DFT results

compound, space group, system, measured, functional, result
chalcopyrite AgInSe2, No. 122, -, band gap = 1.18 eV, HSE, calculated bandgap 0.98 eV
Ba7Sb3N2, No. 139, under 3 GPa, -, r²SCAN, average DOS within approximately ±0.4 eV of the Fermi level 0.505 states/eV per atom